{"formula": "ScPtSi", "sg": "Pnma", "case": "neutral Pt vacancy", "xc": "PBEsol", "total magnetic moment change ΔM upon vacancy formation [μ_B]": 0.00}
{"formula": "LiCa4B3N6", "sg": "Im-3m", "case": "neutral N vacancy", "xc": "r²SCAN", "remark": "unsure", "total magnetic moment change ΔM upon vacancy formation [μ_B]": 0.00}
{"formula": "RuMg3O6", "sg": "R3", "case": "neutral O vacancy", "xc": "r²SCAN", "total magnetic moment change ΔM upon vacancy formation [μ_B]": 2}
{"formula": "Cu3AsSe4", "sg": "Pmn2_1", "case": "neutral Cu vacancy", "xc": "r²SCAN", "total magnetic moment change ΔM upon vacancy formation [μ_B]": 0.00}
{"formula": "AgMgLa", "sg": "P-62m", "case": "neutral La vacancy", "xc": "r²SCAN", "total magnetic moment change ΔM upon vacancy formation [μ_B]": 0.00}
{"formula": "AlCd2AgSe2S2", "sg": "Cm", "case": "neutral Se vacancy", "xc": "r2SCAN+rVV10", "total magnetic moment change ΔM upon vacancy formation [μ_B]": 0.00}
{"formula": "Ba2GeS4", "sg": "P21/m", "case": "neutral S vacancy", "xc": "r²SCAN", "total magnetic moment change ΔM upon vacancy formation [μ_B]": 0.00}
{"formula": "HgAg2GeTeSe3", "sg": "Cm", "case": "neutral Ag vacancy", "xc": "r²SCAN", "total magnetic moment change ΔM upon vacancy formation [μ_B]": 0.00}
{"formula": "NbSrO3", "sg": "Pnma", "case": "neutral O vacancy", "xc": "r²SCAN", "total magnetic moment change ΔM upon vacancy formation [μ_B]": 0.00}
{"formula": "HfMg6S8", "sg": "Fm-3m", "case": "neutral Mg vacancy", "xc": "r²SCAN", "total magnetic moment change ΔM upon vacancy formation [μ_B]": 0.00}
{"formula": "SbAs3Te6", "sg": "Cm", "case": "neutral Te vacancy", "xc": "r2SCAN+rVV10", "total magnetic moment change ΔM upon vacancy formation [μ_B]": 0.00}
{"formula": "MoO2", "sg": "Pnma", "case": "neutral Mo vacancy", "xc": "r2SCAN+U", "total magnetic moment change ΔM upon vacancy formation [μ_B]": -6}
{"formula": "DyTaN2", "sg": "Pnma", "case": "neutral N vacancy", "xc": "r²SCAN", "remark": "4f moments left out", "total magnetic moment change ΔM upon vacancy formation [μ_B]": 0.00}
{"formula": "ordered Mg0.8Cd0.2Se", "sg": "P3m1", "case": "neutral Mg vacancy", "xc": "r2SCAN+rVV10", "remark": "unsure", "total magnetic moment change ΔM upon vacancy formation [μ_B]": 0.00}
{"formula": "YMoO3", "sg": "R-3", "case": "neutral Mo vacancy", "xc": "r2SCAN+U", "total magnetic moment change ΔM upon vacancy formation [μ_B]": 0.00}
{"formula": "ordered Hf2.75Ti0.25O3N2", "sg": "Pmm2", "case": "neutral N vacancy", "xc": "r²SCAN", "remark": "unsure", "total magnetic moment change ΔM upon vacancy formation [μ_B]": 0.00}
{"formula": "AgY3N", "sg": "Pnma", "case": "neutral N vacancy", "xc": "r²SCAN", "total magnetic moment change ΔM upon vacancy formation [μ_B]": 0.00}
{"formula": "alpha-W2PrLiO8", "case": "neutral W vacancy", "xc": "r²SCAN", "remark": "4f moments left out", "total magnetic moment change ΔM upon vacancy formation [μ_B]": 0.00}
{"formula": "MgBiSe2I", "sg": "C2/m", "case": "neutral Bi vacancy", "xc": "r²SCAN", "total magnetic moment change ΔM upon vacancy formation [μ_B]": 1}
{"formula": "sulvanite VCu3S4", "sg": "P-43m", "case": "neutral Cu vacancy", "xc": "r²SCAN", "total magnetic moment change ΔM upon vacancy formation [μ_B]": 0.00}
{"formula": "Co3Ni2O8", "sg": "C2/m", "case": "neutral O vacancy", "xc": "r²SCAN", "total magnetic moment change ΔM upon vacancy formation [μ_B]": 2.31}
{"formula": "CuY2CsS4", "sg": "Cmcm", "case": "neutral Y vacancy", "xc": "r2SCAN+rVV10", "remark": "unsure", "total magnetic moment change ΔM upon vacancy formation [μ_B]": 0.00}
{"formula": "NbCu2KSe4", "sg": "Ama2", "case": "neutral Cu vacancy", "xc": "r²SCAN", "total magnetic moment change ΔM upon vacancy formation [μ_B]": 0.00}
{"formula": "Bi4O7", "sg": "P-1", "case": "neutral O vacancy", "xc": "r²SCAN", "total magnetic moment change ΔM upon vacancy formation [μ_B]": 0.00}
{"formula": "UPr4N5", "sg": "I4/m", "case": "neutral N vacancy", "xc": "r2SCAN+rVV10", "remark": "4f moments left out", "total magnetic moment change ΔM upon vacancy formation [μ_B]": 0.06}
{"formula": "Ca2Pd4As3", "sg": "I-4m2", "case": "neutral Ca vacancy", "xc": "r²SCAN", "total magnetic moment change ΔM upon vacancy formation [μ_B]": 0.00}
{"formula": "In3CuP2Te2", "sg": "P-4m2", "case": "neutral Cu vacancy", "xc": "r²SCAN", "total magnetic moment change ΔM upon vacancy formation [μ_B]": 0.00}
{"formula": "InBiTe", "sg": "Pnma", "case": "neutral In vacancy", "xc": "r2SCAN+rVV10", "total magnetic moment change ΔM upon vacancy formation [μ_B]": 0.00}
{"formula": "Bi2Sr2O2Te3", "sg": "C2/m", "case": "neutral Bi vacancy", "xc": "r²SCAN", "total magnetic moment change ΔM upon vacancy formation [μ_B]": 0.00}
{"formula": "ordered Hf0.5Ti0.5C", "sg": "R-3m", "case": "neutral C vacancy", "xc": "r²SCAN", "total magnetic moment change ΔM upon vacancy formation [μ_B]": 0.00}
{"formula": "AgTmTe2", "sg": "P3m1", "case": "neutral Te vacancy", "xc": "r2SCAN+rVV10", "remark": "4f moments left out", "total magnetic moment change ΔM upon vacancy formation [μ_B]": 0.00}
{"formula": "Ga2SiSe", "sg": "I-42d", "case": "neutral Se vacancy", "xc": "r2SCAN+rVV10", "total magnetic moment change ΔM upon vacancy formation [μ_B]": 0.00}